Computed values

## LiRuF6 [P312], neutral H interstitial, 24-atom cell
PBEsol results
cell spin magnetic moment: 8 Bohr magnetons
max. atomic spin moment m$_s$: 1.993 Bohr magnetons

## orthorhombic Ag$_3$PSe$_4$ [Pmn2$_1$], Ag-site Cr (CrAg) (site 2 of 2), 1 in every 12 substituted
PBEsol results
cell spin magnetic moment: 4.926 Bohr magnetons
max. atomic spin moment m$_s$: 3.624 Bohr magnetons

## Ti4SiC2As [P-6m2], (11-20) surface, 6.2 Å film
r2SCAN results
work function Φ: 3.5 eV

## TaMn2Ge [P4/mmm], Ga substituting for Ge, 25% Ga
LDA results
density of states within about 0.4 eV of the Fermi energy: 0.903 states/eV per atom
spin polarisation near the Fermi level: -42.53 %
cell spin magnetic moment: 4.499 Bohr magnetons
max. atomic spin moment m$_s$: 0.631 Bohr magnetons

## monoclinic AlGa$_3$Sc$_2$N$_6$(100) [C2/m], 4.5 Å thick
mBEEF results
electron affinity (EA): 3.0 eV

## orthorhombic CoHfSi [Pnma]
r2SCAN results
computed band gap: 0.0 eV

## tetragonal La$_5$Mg$_4$Ca [P4/mmm]
PET-OMat-S (machine-learned potential) results
formation energy per atom: -0.1 eV atom⁻¹

## tetragonal In$_3$CuP$_2$S$_2$ [P-4m2], S-site Bi (BiS), 1 in every 8 substituted
r2SCAN results
ΔE$_{sub}$: 2.2 eV

## tetragonal SnMgNa$_2$Se$_4$ [I-4]
PET-OMat-S (machine-learned potential) results
remark: doubtful: it relaxed to a cell whose proportions differ from the given one's by over 8%; without LO-TO splitting
highest Γ-point phonon frequency: 276 cm-1

## tetragonal SnMnAg$_2$S$_4$ [I-42m], Sn-site Pb (PbSn), 1 in every 4 substituted
PBEsol results
ΔE$_{sub}$: 0.6 eV

## hexagonal ZnYMg [P-62m]
PET-OMAD-S (machine-learned potential) results
volume per atom: 22 A^3/atom

## tetragonal TaP [I4$_1$md]
BLYP results
computed ε(lowest unoccupied) − ε(highest occupied): 0.000 eV

## Ge3SSeTe [P1]
r2SCAN results
computed maximum gap around the Fermi energy: 0.396 eV
computed ε(lowest unoccupied) − ε(highest occupied): 0.396 eV

## tetragonal In$_2$AuTi [P4/mmm], In-site Ga (GaIn), 1 in every 16 substituted
r2SCAN results
ΔE$_{sub}$: -0.1 eV

## orthorhombic KCO$_2$H(100) [Cmcm], 11.7 Å thick
HSE06 results
computed band gap: 6.3 eV

## monoclinic ordered Sr$_2$PCl$_{0.5}$Br$_{0.5}$ [P2/m], neutral vacancy on the P sublattice (VP) (site 1 of 2), 32-atom supercell
HSE06 results
computed maximum gap around the Fermi energy: 0.895 eV
computed ε(lowest unoccupied) − ε(highest occupied): 0.000 eV

## Cs2TlAs [Amm2]
MACE-MPA-0 (machine-learned potential) results
formation energy per atom: -0.3 eV atom⁻¹

## tetragonal Mn$_2$Rb$_3$Br$_7$ [I4/mmm], neutral vacancy on the Mn sublattice (VMn), 24-atom supercell
DD-r²SCANH results
remark: not the ground state
computed maximum gap around the Fermi energy: 2.467 eV
computed ε(lowest unoccupied) − ε(highest occupied): 0.000 eV
cell spin magnetic moment: 13 Bohr magnetons
max. atomic spin moment m$_s$: 4.472 Bohr magnetons

## monoclinic La$_3$Ba$_3$As$_2$PSe$_3$ [Cm]
PBEsol results
longitudinal wave velocity of the polycrystalline aggregate: 4.142 km/s
speed of sound (shear waves, polycrystal): 2.368 km/s
Θ$_D$ (elastic): 248.3 K

## Ga3Al5N7As [Cm]
LDA results
density of states within about 0.4 eV of the Fermi energy: 0.033 states/eV per atom

## rhombohedral Li$_2$HCl [R-3m]
r²SCAN+D3(BJ) results
remark: doubtful: it includes the strain energy of another functional's geometry
formation energy per atom: -1.2 eV atom⁻¹

## tetragonal GaRu$_4$Ti$_5$ [P4/mmm], Ga-site Sn (SnGa), 1 in every 4 substituted
r²SCAN-L results
remark: doubtful: it includes the strain energy of another functional's geometry
ΔE$_{sub}$: 1.2 eV

## tetragonal MoZr$_2$Ge$_2$ [P4/mbm]
rev-vdW-DF2 results
density of states within about 0.2 eV of the Fermi energy: 0.348 states/eV per atom

## Ti2MoNi9 [P4/mmm], Fe substituting for Ni (site 3 of 4), 1 in 36
r2SCAN results
cell parameter a: 3.566 Å
lattice parameter c: 10.84 Å
average nearest-neighbor distance at the 12-coordinate dopant site: 2.522 Å
change in average atomic volume: -0.130 %

## rhombohedral Zn$_3$RuLa$_2$ [R-3m], neutral vacancy on the La sublattice (VLa), 24-atom supercell
r2SCAN results
density of states within about 0.4 eV of the Fermi energy: 0.610 states/eV per atom

## cubic CuSbTe [P2$_1$3], Te-site Br (BrTe), 1 in every 8 substituted
v2-sregTM results
density of states within about 0.4 eV of the Fermi energy: 0.537 states/eV per atom

## tetragonal Ag$_5$Pt$_4$ [I4/mmm]
HSE06 results
density of states within about 0.4 eV of the Fermi energy: 0.423 states/eV per atom

## Ti3CuGa3 [C2/m]
PET-OMat-S (machine-learned potential) results
min. optical phonon freq. at Γ (imag. as negative): 67.96 cm-1

## monoclinic Zn$_2$Ni$_3$B [C2/m]
r2SCAN results
density of states within about 0.4 eV of the Fermi energy: 0.394 states/eV per atom

## orthorhombic Pd$_4$Hf$_3$Si$_4$ [Immm]
AM05 results
density of states within about 0.4 eV of the Fermi energy: 0.342 states/eV per atom

## orthorhombic Ni$_2$PtCo$_3$Fe$_4$ [Amm2]
HISS results
computed band gap: 0.0 eV

## trigonal Pd$_3$Sc$_2$Mg [P-3m1]
PBEsol results
volume per atom: 17 A^3/atom